First-principles data

orthorhombic K<sub>2</sub>Li<sub>2</sub>ZrTe<sub>4</sub> (space group C222), Nb at the Zr position, 1 out of 4
functional: DFT-PBEsol
calculated largest energy gap near the Fermi level: 0.893 eV
calculated energy gap between occupied and unoccupied states: 0.165 eV

tetragonal Pt<sub>6</sub>ZnSb (space group P4/mmm), neutral Pt vacancy (next to 8 Pt, 2 Sb and 2 Zn), periodic cell with 32 atoms
functional: DFT-HSE06
electronic density of states near the Fermi level (within about 0.4 eV): 0.360 states/eV per atom

awaruite (Ni<sub>3</sub>Fe), Ir at the Ni position, 1 out of 24
functional: DFT-r2SCAN
remark: doubtful
cell spin magnetic moment: 42.54 μB

SrIn<sub>2</sub>Bi, thin film exposing the (100) face, ca. 10 Å thick, in the ordered crystal's own setting
functional: TM
calculated energy band gap: 0.00 eV

rhombohedral Mg<sub>2</sub>NiCu<sub>3</sub> (space group R-3m), Al at the Mg position, 1 out of 8
functional: PET-MAD-S 1.6 (machine-learned potential)
energy of substitution: -0.08 eV

Tl2MnSnTe4 (space group I-42m)
functional: MACE-MPA-0 (machine-learned potential)
remark: not the ground state
formation energy: -0.27 eV/atom

monoclinic MnZn<sub>2</sub>O<sub>3</sub> (space group Cc), neutral interstitial H atom, 36-atom simulation cell, with respect to the elemental phases
functional: r2SCAN+rVV10
formation enthalpy: 1.39 eV

tetragonal Nb<sub>2</sub>RuSi<sub>2</sub> (space group P4/mbm), (100)-oriented surface, film 12.1 angstroms in thickness
functional: DFT-r2SCAN
surface energy γ: 2.73 J m-2

rock-salt KI
functional: DFT (LDA)
B<sub>0</sub>: 16 GPa
expt.: bulk modulus 11.6 GPa (275 K, isothermal)

FrRbCu2Te2 (space group Cm), Mn substituting for Cu (site 1 of 2), 1 in 12
functional: DFT-PBEsol
remark: doubtful: the moment doesn't fit the electron count, so bands are partly filled on this k-mesh
cell spin magnetic moment: 4.184 μB
maximum local spin moment: 3.568 μB

orthorhombic La<sub>3</sub>ScO<sub>6</sub> (space group Amm2), (010)-oriented surface, film 9.3 angstroms in thickness
functional: DFT-PBEsol
surface energy γ: 1.46 J m-2

rhombohedral V<sub>3</sub>Mo<sub>3</sub>Sb<sub>2</sub> (space group R32)
functional: PET-OMAD-S (machine-learned potential)
formation energy: -0.17 eV/atom

tetragonal AcZn<sub>2</sub>PN<sub>4</sub> (space group I-42m), As at the N position, 1 out of 16
functional: r2SCAN+D3(BJ)-ATM
energy of substitution: 2.53 eV

trigonal Co<sub>2</sub>Si<sub>3</sub> (space group P-3m1), (0001)-oriented surface, film 18.5 angstroms in thickness
functional: DFT-PBEsol
electron work function: 4.72 eV

cubic Ca<sub>4</sub>Ir (space group Pm-3m)
functional: HSE12s
electronic density of states near the Fermi level (within about 0.4 eV): 0.526 states/eV per atom

monoclinic MnCo<sub>2</sub>Se<sub>6</sub> (space group C2/m), isolated sheet, 2-layer
functional: MS-B86bl
total magnetic moment per atom: 0.30 μ_B/atom

monoclinic In<sub>2</sub>AlAs<sub>3</sub> (space group Pm), Fe at the Al position (site 1 of 2), 1 out of 4
functional: DFT-PBEsol
remark: doubtful: the moment doesn't fit the electron count, so bands are partly filled on this k-mesh
cell spin magnetic moment: 3.774 μB
maximum local spin moment: 2.957 μB

Au8CuGe2 (space group C2/m)
functional: WC
electronic density of states near the Fermi level (within about 0.4 eV): 0.298 states/eV per atom

Ca2RuH6 (space group Fm-3m), (111) surface, 4.1 Å film
functional: HSE12s
calculated energy band gap: 3.89 eV

trigonal BaLaAu<sub>2</sub>Zn<sub>2</sub> (space group P-3m1)
functional: DFT-r2SCAN
remark: doubtful: the k-mesh, or the interpolation on it, may be too coarse
a: 4.634 Å
c-axis lattice parameter: 8.277 Å

tetragonal CdHg<sub>6</sub>ZnS<sub>8</sub> (space group P-42m), neutral Zn-on-Hg antisite defect (site 3 of 3), 32-atom simulation cell, with respect to the elemental phases
functional: DFT (LDA)
remark: doubtful: it includes the strain energy of another functional's geometry
formation enthalpy: -0.86 eV

tetragonal TiMnAl<sub>2</sub> (space group P4/mmm), Cu at the Mn position, 1 out of 8
functional: DFT-r2SCAN
remark: doubtful
energy of substitution: 0.21 eV

trigonal CoNiCuAl<sub>2</sub> (space group P3m1), neutral Co interstitial, periodic cell with 30 atoms
functional: r2SCAN+rVV10
electronic density of states near the Fermi level (within about 0.4 eV): 0.582 states/eV per atom

cubic PdTl<sub>2</sub>Cl<sub>6</sub> (space group Fm-3m)
functional: DFT-r2SCAN
calculated largest energy gap near the Fermi level: 1.217 eV
calculated energy gap between occupied and unoccupied states: 1.217 eV